Simulation summary

gaseous SnMeCl3, name: trichloro(methyl)tin
functional: binary-encounter-Bethe (BEB) theory on Hartree-Fock orbitals with an ωB97M-V threshold
remark: not checked against measurements
total electron-impact ionization cross section at 12 eV: 0.0835 Å²
total electron-impact ionization cross section at 15 eV: 1.50 Å²
total electron-impact ionization cross section at 20 eV: 5.24 Å²
total electron-impact ionization cross section at 30 eV: 10.3 Å²
total electron-impact ionization cross section at 50 eV: 14.3 Å²
total electron-impact ionization cross section at 70 eV: 15.0 Å²